## L12 SnNi₃ [#221], As(Sn), 1/8 substitution
rSCAN results
density of states within about 0.4 eV of the Fermi energy: 0.692 states/eV per atom